DFT results

melt-quenched amorphous Ge0.26Sb0.17Se0.57 by r²SCAN+rVV10 (remark: a learned potential made the glass; this method failed its lab check; its conductivities tend to be low) -> Allen–Feldman κ at 600 K 0.162 W m-1 K-1